Calculated properties

When In2 Mg1 S4 [I4̄2m] is calculated with LDA, the electron effective mass is 0.18 m₀. We ran GGA-PBEsol on Hg1 In4 P4 S1 [R3m] and found that its electron effective mass is 0.04 m₀.